First-principles data

| Crystal | Space group | Case | Functional | Result | experimental value |
|---|---|---|---|---|---|
| Li2CaTeI2 | I4/mmm | - | r2SCAN+rVV10 | theoretical Kane energy E_P of the lowest direct interband transition 3.85 eV | - |
| cubic PbCa3N | #221 | - | PBEsol | smallest principal value of the phonon-limited resistivity tensor at room temperature 58.51 micro-ohm cm; resistivity anisotropy ρ_max/ρ_min 1.00; resistivity due to phonon scattering at 77 K, calculated with Ziman's formula 9.65 micro-ohm cm; phonon-limited temperature coefficient of resistivity α (300 K) 0.369 % per K; electron momentum relaxation time at room temperature (Drude model) 9.4 fs; Drude plasma frequency ω_p from PBEsol 2.99 eV | - |
| CuInCl2 | I-4m2 | - | r2SCAN | average volume per atom 23.4 Å^3/atom | - |
| Li2PbO3 | C2/c | - | r2SCAN | theoretical min. direct gap 1.69 eV | - |
| Zr2Br3Cl3 | P-62m | - | derived from perturbation theory for the dielectric response (r2SCAN) | greatest of the three principal refractive indices 4.34; maximum principal-axis Born charge Z* for Zr 4.16 e | - |
| NaAuTe | Cmcm | - | r2SCAN | density 6.50 g/cm3; energy above the lowest-energy combination of other phases 20 meV/atom; E_coh 2.86 eV atom⁻¹ | - |
| monoclinic Ba2P7Cl | #11 | temperature: 300 | Boltzmann equation in r2SCAN+rVV10 | average κ_L at room temperature (BTE, r2SCAN) 0.53 W/(m·K) | - |
| tetragonal HgSr2Ba2 | #139 | wavelength: 555, thickness: 10 | PBEsol | lowest principal plasma energy 2.12 eV; ratio of the second-largest to the largest principal plasma energy 1; optical transmission window width above the lowest-energy plasmon 0.00 eV; reflectance R at λ = 555 nm 60 %; Q_LSP (−ε′/ε″) at 555 nm 0.87; CIELAB lightness 81 | - |
| tetragonal Al4Sr | #139 | compare: elements | LDA | theoretical LDA band gap 0.00 eV | - |
| trigonal Bi3TeCl7 | #156 | - | HSE06+D3 | theoretical min. direct gap 3.42 eV; density 4.83 g/cm3; energy above the lowest-energy combination of other phases 49 meV/atom | - |
| orthorhombic RuLu2CF2 | #71 | - | r2SCAN+rVV10, for the best-conducting or the mean polarisation | threshold energy for interband transitions to give ε″ = 1 (most conductive or averaged polarisation) 1.43 eV; lowest plasmon energy (best-conducting or mean polarization) 15.97 eV | - |
| hexagonal Al3RhTh3Si2 | #189 | - | PBEsol | smallest principal value of the phonon-limited resistivity tensor at room temperature 41.82 micro-ohm cm; resistivity anisotropy ρ_max/ρ_min 1.31; resistivity due to phonon scattering at 77 K, calculated with Ziman's formula 7.94 micro-ohm cm; phonon-limited temperature coefficient of resistivity α (300 K) 0.365 % per K; electron momentum relaxation time at room temperature (Drude model) 10.0 fs; Drude plasma frequency ω_p from PBEsol 3.13 eV | - |
| orthorhombic ZrRb4Te3Se | #62 | - | r2SCAN | net magnetic moment μ 0.00 Bohr magnetons per atom | - |
| cubic HgRb2F4 | #227 | - | r2SCAN | heat of formation -2.28 eV atom⁻¹ | - |
| orthorhombic GeBrCl | #62 | - | HSE06 | theoretical min. direct gap 3.62 eV | - |
| SnSiP | P-3m1 | wavelength: 633, thickness: 10 | r2SCAN, from the optical spectrum | Drude plasma frequency 4.58 eV | - |
| tetragonal In2Cd2Sr | #139 | - | PBEsol | heat of formation -0.32 eV atom⁻¹ | - |
| hexagonal BiPdSr | #194 | - | r2SCAN | heat of formation -0.80 eV atom⁻¹ | - |
| monoclinic LiWO3(OH)·H2O | #4 | - | r2SCAN+rVV10 | average volume per atom 9.2 Å^3/atom | - |
| Cs3MgI4Br | I4/mcm | - | r2SCAN+rVV10 | net magnetic moment μ 0.00 Bohr magnetons per atom | - |
| hexagonal TaKSe2 | #194 | - | HSE06 | theoretical min. direct gap 1.50 eV | - |
| Na2Ti4O9 | C2/m | - | r2SCAN | theoretical band gap E_g 3.31 eV | - |
| hexagonal RuZr6Te2 | #189 | - | r2SCAN | theoretical band gap E_g 0.00 eV | - |
| cubic Al2AgLi | #225 | - | r2SCAN | heat of formation -0.11 eV atom⁻¹ | - |
| orthorhombic LuCs2F5 | #38 | - | r2SCAN | average volume per atom 20.1 Å^3/atom | - |
| rhombohedral BiYTe3 | #160 | - | optB86b-vdW | density 6.63 g/cm3; energy above the lowest-energy combination of other phases 18 meV/atom | BiYTe3 (Bi2Te2S type, R-3m): density = 6.78 g/cm³ (directly measured density) |
| rhombohedral PbKF3 | #161 | - | r2SCAN | net magnetic moment μ 0.00 Bohr magnetons per atom | - |
| monoclinic VBe2O3F3 | #5 | - | r2SCAN | high-frequency dielectric constant 2.40; frequency of the softest optical mode at the Brillouin-zone center -39 cm-1; highest phonon frequency at Γ with the non-analytical term correction 1063 cm-1 | - |
| tetragonal KSb4F13 | #87 | - | HSE06+D3 | theoretical min. direct gap 6.19 eV; density 4.51 g/cm3; energy above the lowest-energy combination of other phases 67 meV/atom | KSb4F13 (I-4): density = 4.32 g/cm³ (measured density) |
| tetragonal barium carbodiimide | #140 | start: r²SCAN | G0W0@r2SCAN | lowest direct E_g^QP (G0W0 from r2SCAN) 4.92 eV; direct QP gap minus fundamental QP gap (G_0W_0 from r2SCAN) 0.26 eV | - |
| monoclinic Pb2GeCl6 | #14 | - | r2SCAN+rVV10 | average volume per atom 25.8 Å^3/atom | - |
| NaTl-type LiZn | Fd-3m | - | phonons alone in r2SCAN, at 300 K | mean free path of conduction electrons at room temperature with the r2SCAN meta-GGA 11.9 nm | - |